Q: What does r2SCAN+rVV10 give for magnesium- and tungsten-codoped wurtzite GaN, with 25% and 8.33% of cation sites occupied, respectively (zero stress, one Ga<sub>32</sub>Mg<sub>12</sub>W<sub>4</sub>N<sub>48</sub> SQS supercell, coherent switching path through the planar layered-hexagonal structure)?
A: The mean anion displacement relative to the cations is 1.258 Å and the effective charge of an anion over its travel is -3.00 e.

Task: estimate the r2SCAN+rVV10 result for orthorhombic (oIII, Pca2_1) Hf<sub>0.5</sub>Zr<sub>0.5</sub>O<sub>2</sub> with 1.56% of its oxygen sites left vacant without charge compensation ((001) film, 0% biaxial strain, Hf<sub>16</sub>Zr<sub>16</sub>O<sub>63</sub> SQS cell, homogeneous polarization switching with polar and spacer layers interchanged).
Answer: mean anion displacement relative to the cations 0.578 Å and effective charge of an anion over its travel -1.99 e

Q: What does r2SCAN+rVV10 give for calcium- and titanium-codoped wurtzite Al<sub>0.67</sub>Sc<sub>0.33</sub>N, with 2.08% and 2.08% of cation sites occupied, respectively (zero stress, one Al<sub>30</sub>Sc<sub>16</sub>TiCaN<sub>48</sub> SQS supercell, coherent switching path through the planar layered-hexagonal structure)?
A: The mean anion displacement relative to the cations is 1.033 Å and the effective charge of an anion over its travel is -3.04 e.

Task: estimate the r2SCAN+rVV10 result for polar orthorhombic (Pca21) HfO2 with Sr on 3.12% of the cation sites and Mo on 3.12% of the cation sites (stress-free, one quasi-random Hf30SrMoO64 cell, uniform polarization reversal through the tetragonal structure).
Answer: mean anion displacement relative to the cations 0.567 Å and effective charge of an anion over its travel -1.95 e

Q: What does r2SCAN+rVV10 give for zinc- and hafnium-codoped wurtzite AlN, with 8.33% and 8.33% of cation sites occupied, respectively (uniform switching path through layered-hexagonal, (0001) film, ε<sub>biax</sub> = -3%, one quasirandom Al<sub>40</sub>Zn<sub>4</sub>Hf<sub>4</sub>N<sub>48</sub> cell)?
A: The mean anion displacement relative to the cations is 1.275 Å and the effective charge of an anion over its travel is -2.90 e.

Q: What does r2SCAN+rVV10 give for zinc- and silicon-codoped wurtzite GaN, with 16.7% and 16.7% of cation sites occupied, respectively (uniform switching path through layered-hexagonal, (0001) film, ε<sub>biax</sub> = -2%, one quasirandom Ga<sub>32</sub>Zn<sub>8</sub>Si<sub>8</sub>N<sub>48</sub> cell)?
A: The mean anion displacement relative to the cations is 1.337 Å and the effective charge of an anion over its travel is -2.91 e.

Task: estimate the r2SCAN+rVV10 result for Hf<sub>0.5</sub>Zr<sub>0.5</sub>O<sub>2</sub>:Mg (Pca2₁, 6.25% cation-site substitution, 3.12% of O sites vacant for charge balance) ((001) film with ε<sub>xx</sub> = ε<sub>yy</sub> = 0% in the film plane, one Hf<sub>15</sub>Zr<sub>15</sub>Mg<sub>2</sub>O<sub>62</sub> SQS supercell, all polar units switched together via the tetragonal phase) (remark: the tetragonal structure is distorted).
Answer: mean anion displacement relative to the cations 0.496 Å and effective charge of an anion over its travel -1.98 e

Task: estimate the r2SCAN+rVV10 result for HfO<sub>2</sub>:Nd (Pca2₁, 6.25% cation-site substitution, 1.56% of O sites vacant for charge balance) ((111) film with ε<sub>xx</sub> = ε<sub>yy</sub> = -2% in the film plane, one Hf<sub>30</sub>Nd<sub>2</sub>O<sub>63</sub> SQS supercell, all polar units switched together via the tetragonal phase).
Answer: mean anion displacement relative to the cations 0.539 Å and effective charge of an anion over its travel -1.95 e

Q: What does r2SCAN+rVV10 give for polar orthorhombic (Pca21) ZrO2 with Sc on 6.25% of the cation sites and W on 3.12% of the cation sites (stress-free, one quasi-random Zr29Sc2WO64 cell, uniform polarization reversal with the polar and spacer layers swapping roles)?
A: The mean anion displacement relative to the cations is 0.567 Å and the effective charge of an anion over its travel is -1.97 e.

Task: estimate the r2SCAN+rVV10 result for calcium- and hafnium-codoped wurtzite GaN, with 8.33% and 8.33% of cation sites occupied, respectively (uniform switching path through layered-hexagonal, (0001) film, ε<sub>biax</sub> = -2%, one quasirandom Ga<sub>40</sub>Ca<sub>4</sub>Hf<sub>4</sub>N<sub>48</sub> cell).
Answer: mean anion displacement relative to the cations 1.328 Å and effective charge of an anion over its travel -2.92 e

Task: estimate the r2SCAN+rVV10 result for polar Pca2₁ ZrO<sub>2</sub> with cation-site fractions of 6.25% Zn and 6.25% W (no applied stress, one quasirandom Zr<sub>28</sub>Zn<sub>2</sub>W<sub>2</sub>O<sub>64</sub> supercell, single-domain homogeneous reversal, Pbcm-mediated, O crossing from one side of the cation planes to the other).
Answer: mean anion displacement relative to the cations 0.720 Å and effective charge of an anion over its travel -2.00 e